First-principles data

| Formula | Case | Functional | Remark | ⁶⁷Zn C_Q [MHz] | Asymmetry η_Q of the quadrupole coupling tensor |
|---|---|---|---|---|---|
| amorphous InGaZnO₄ quenched at 3 K/ps | Zn atom (neighbours O at 1.93, 1.97, 2.09 and 2.19 Å; H at 1.82 Å; nearest metal In at 2.95 Å; 1.82 Å from the defect) at interstitial H (charge -1; as H on metal; nearest metals Zn at 1.8 Å, In at 2.0 Å, In at 2.4 Å, Ga at 2.7 Å and Ga at 2.7 Å) | r2SCAN meta-GGA | such values missed their lab check; a learned potential made the glass; usually not the lowest form at this charge | -14.9 | 0.80 |